Computed values

monoclinic SrCa₅S₆ (C2/m), Se_S (site 1 of 2), 1/18 substitution | r2SCAN+D3(BJ) | substitutional energy: 0.5 eV
AmP (Fm-3m), (110) surface, 10.0 Å film | PBEsol+D4 | density of states within about 0.2 eV of the Fermi energy: 1.442 states/eV per atom | spin polarization near E_F: 93.26 % | maximum atom-resolved spin moment: 5.939 μ_B
(101) tetragonal ScCuOS surface (P4/nmm), 16.5 Å slab | DFT-PBEsol | electron affinity: 3.1 eV
HfTiVSe₆, neutral Vac_Se (next to 2 Ti and 1 V) in a sheet, periodic cell with 27 atoms | DFT (r2SCAN) | WF: 5.6 eV
MgAg3ZnGa (P21/m), (001) surface, 8.9 Å film | WC (remark: doubtful: it includes the strain energy of another functional's geometry) | surface energy σ: 1.0 J/m²
monoclinic Hg₃S₂Te (Cc) | Stillinger-Weber (force field) | G_Hill: 18.96 GPa | VRH Young's modulus: 51.21 GPa | Poisson's ratio (Voigt–Reuss–Hill average): 0.351 | longitudinal sound speed in the polycrystalline material: 3.223 km/s | polycrystalline shear wave velocity: 1.545 km/s | elastic Debye temperature θ_D: 171.1 K
(110) tetragonal Nb₅S₂ surface (I4/mmm), 9.5 Å slab | SCAN+rVV10 | density of states within about 0.2 eV of the Fermi energy: 0.707 states/eV per atom
orthorhombic TiRuIr₂O₈ (Imm2) | MS-PBEl | ΔH_f: -1.2 eV/atom
(110) tetragonal Sc₅Au₄In surface (P4/mmm), 9.5 Å slab | hybrid DFT (HSE06) (remark: doubtful: it includes the strain energy of another functional's geometry) | surface energy σ: 1.2 J/m²
tetragonal Sr₂PtAuAl₁₂ (I4/mmm) | DFT (r2SCAN) | calculated band gap: 0.0 eV
TaAlN2 (P3m1), (11-20) surface, 9.3 Å film | DFT (r2SCAN) | ionization potential (IP): 3.4 eV
(100) tetragonal In₄SbTe₃ surface (I4/mmm), 12.3 Å slab | DFT (LDA) | WF: 4.6 eV
rhombohedral Lu₈C₃N (R3̄m) | DFT-PBEsol | ΔH_f: -0.6 eV/atom
L21 MnCo₂Ge, Ru_Ge, 1/8 substitution | WC | density of states within about 0.4 eV of the Fermi energy: 0.581 states/eV per atom | spin polarization near E_F: 22.06 % | net spin magnetic moment per cell: 42.66 μ_B | maximum atom-resolved spin moment: 2.941 μ_B
monoclinic La₂PdGe₂ (C2/m) | hybrid DFT (HSE06) | density of states within about 0.4 eV of the Fermi energy: 0.412 states/eV per atom
Ce2In (P63/mmc), (11-20) surface, 5.4 Å film | DFT-PBEsol (remark: doubtful) | magnetic moment per atom: 0.2 μB/atom